Simulation summary

NiZrSe5 [P2_1/m, no. 11] was studied in r2SCAN+rVV10 (remark: the magnetic order is undecided), where its maximum local moment m_max equals 0.27 μB, its magnetisation μ0M equals 0.01 T, its absolute DOS spin polarization at EF equals 52 % and its ferromagnetic stabilization energy relative to the lowest competing magnetic order equals 0.0 meV per magnetic atom. nickel pyrovanadate [C2/c, no. 15] was studied in r2SCAN+U, where its maximum local moment m_max equals 1.67 μB, its magnetisation μ0M equals 0.00 T and its ferromagnetic stabilization energy relative to the lowest competing magnetic order equals -4 meV per magnetic atom.